Computed values

According to r2SCAN, PaPd₁₂In₃ (P4/mmm, tetragonal) has a formation energy from the elements of -0.61 eV per atom. At the r2SCAN level, Cs₂Mg₃SnP₄ (Ibam, orthorhombic) shows a formation energy from the elements of -0.71 eV per atom. According to r2SCAN, ordered Hf₀.₂₅Zr₀.₇₅O₂ (P-1, triclinic) has a formation energy from the elements of -3.76 eV per atom. According to r2SCAN, Ba3Ga2O6 (Cmc21) (no spin) has a formation energy from the elements of -2.59 eV per atom. At the r2SCAN level, Mn3CrSe6 (R-3) shows a formation energy from the elements of -0.77 eV per atom. At the r2SCAN level, ordered Ga₀.₇₅Al₀.₂₅P (I-42m, tetragonal) shows a formation energy from the elements of -0.59 eV per atom. At the r2SCAN level, CaSnGeO₅ (C2/c, monoclinic) shows a formation energy from the elements of -2.30 eV per atom. At the rev-vdW-DF2 level, HfAs (Cmcm) shows a formation energy from the elements of -0.97 eV per atom.